Simulation summary

Within DFT (r2SCAN), Ti substituting for Hf in Hf2ZrNi [P4/mmm] (1 in 16) is found to have a N(E) within ~0.4 eV of E_F of 0.937 states/eV per atom.

Cu₂ZnSiO₄ [C2/m, monoclinic] was studied in SCAN+rVV10, where its electron effective mass equals 0.53 m₀.